Experiment gives FeO (cubic, Fm-3m) a density of 6 g/cm³ (298 K). monoclinic FeO (iron(II) oxide) (No. 3) was studied in r²SCAN+U, where its density ρ equals 5.79 g/cm3. Within GGA-PBE, triclinic YTaSiO6 (No. 2) is found to have a density ρ of 5.84 g/cm3, a formation energy ΔE_cp relative to the most competing phases of 52 meV per atom and a cohesion energy of 7.01 eV/atom. Within r²SCAN+rVV10, monoclinic LiNbN2 (No. 11) is found to have a density ρ of 5.11 g/cm3 and a cohesion energy of 5.65 eV/atom. U3B2C3 (Cmmm) was studied in r²SCAN, where its density ρ equals 12.17 g/cm3, its formation energy ΔE_cp relative to the most competing phases equals 7 meV per atom, its cohesion energy equals 6.90 eV/atom and its density of states at the Fermi level equals 0.76 per eV per atom. hexagonal Zr2Os3Al (No. 194) was studied in r²SCAN, where its density ρ equals 12.93 g/cm3, its formation energy ΔE_cp relative to the most competing phases equals 71 meV per atom, its cohesion energy equals 7.06 eV/atom and its density of states at the Fermi level equals 0.85 per eV per atom. rhombohedral TlOCl (thallium oxychloride) (No. 166) was studied in r²SCAN+rVV10, where its density ρ equals 7.53 g/cm3, its formation energy ΔE_cp relative to the most competing phases equals -2 meV per atom and its cohesion energy equals 3.06 eV/atom. When SnGeS3 (P21/c) is measured, the density is 3.879 g/cm³ (monoclinic, calculated from X-ray cell). stangersite (SnGeS3) was studied in GGA-PBE, where its density ρ equals 3.42 g/cm3, its formation energy ΔE_cp relative to the most competing phases equals 44 meV per atom and its cohesion energy equals 3.57 eV/atom. In experiments on HgWO4 (C2/c), the density is 9.212 g/cm³ (monoclinic). HgWO4 (C2/c) was studied in r²SCAN, where its density ρ equals 9.08 g/cm3, its formation energy ΔE_cp relative to the most competing phases equals -29 meV per atom and its cohesion energy equals 5.00 eV/atom. orthorhombic UMoO5 (No. 17) was studied in r²SCAN+rVV10, where its density ρ equals 7.12 g/cm3 and its cohesion energy equals 6.60 eV/atom. Experimentally, Ni3Si (Pm-3m) has a density of 7.857 g/cm³ (X-ray). hexagonal Ni3Si (trinickel silicide) (No. 194) was studied in r²SCAN, where its density ρ equals 8.13 g/cm3, its formation energy ΔE_cp relative to the most competing phases equals 31 meV per atom, its cohesion energy equals 5.06 eV/atom and its density of states at the Fermi level equals 0.49 per eV per atom. tetragonal NaAlGe (No. 129) was studied in r²SCAN, where its density ρ equals 3.22 g/cm3, its cohesion energy equals 3.11 eV/atom and its density of states at the Fermi level equals 0.10 per eV per atom. Within GGA-PBE, tetragonal SrBeO2 (No. 122) is found to have a density ρ of 4.63 g/cm3, a formation energy ΔE_cp relative to the most competing phases of 185 meV per atom and a cohesion energy of 5.45 eV/atom. Within r²SCAN, orthorhombic SrCu2O3 (No. 65) is found to have a density ρ of 5.51 g/cm3, a formation energy ΔE_cp relative to the most competing phases of 0 meV per atom and a cohesion energy of 4.56 eV/atom. hexagonal BaCdPb (No. 194) was studied in r²SCAN, where its density ρ equals 7.07 g/cm3, its cohesion energy equals 2.58 eV/atom and its density of states at the Fermi level equals 0.05 per eV per atom. rhombohedral Mn3Rh4Te (No. 166) was studied in r²SCAN, where its density ρ equals 9.79 g/cm3, its formation energy ΔE_cp relative to the most competing phases equals 2 meV per atom, its cohesion energy equals 4.63 eV/atom and its density of states at the Fermi level equals 0.27 per eV per atom. tetragonal CuGaBr4 (No. 112) was studied in r²SCAN, where its density ρ equals 4.24 g/cm3, its formation energy ΔE_cp relative to the most competing phases equals -38 meV per atom and its cohesion energy equals 2.79 eV/atom. MgNi3H (Pm-3m) was studied in r²SCAN, where its density ρ equals 6.88 g/cm3, its formation energy ΔE_cp relative to the most competing phases equals 47 meV per atom, its cohesion energy equals 3.71 eV/atom and its density of states at the Fermi level equals 0.56 per eV per atom. Within GGA-PBE, scheelite lutetium niobate (No. 88) is found to have a density ρ of 7.50 g/cm3 and a cohesion energy of 7.06 eV/atom. Within r²SCAN, trigonal Al2WO6 (No. 162) is found to have a density ρ of 6.62 g/cm3, a formation energy ΔE_cp relative to the most competing phases of 34 meV per atom and a cohesion energy of 6.41 eV/atom. Within r²SCAN+rVV10, vacancy-ordered double perovskite cesium hexabromopalladate(IV) (No. 225) is found to have a density ρ of 4.78 g/cm3, a formation energy ΔE_cp relative to the most competing phases of -55 meV per atom and a cohesion energy of 2.83 eV/atom. Within r²SCAN+rVV10, K2PtO3 (C2/m) (no spin) is found to have a density ρ of 6.40 g/cm3 and a cohesion energy of 3.92 eV/atom. Within r²SCAN, Si6P3H11 (P1) is found to have a density ρ of 1.27 g/cm3 and a cohesion energy of 3.22 eV/atom. Within r²SCAN, Ni3Sb2S2 (I213) is found to have a density ρ of 6.69 g/cm3, a formation energy ΔE_cp relative to the most competing phases of 35 meV per atom, a cohesion energy of 3.89 eV/atom and a density of states at the Fermi level of 0.27 per eV per atom. Cs2ThCl6 (P-3m1) was studied in GGA-PBE, where its density ρ equals 3.59 g/cm3, its formation energy ΔE_cp relative to the most competing phases equals -97 meV per atom and its cohesion energy equals 4.04 eV/atom.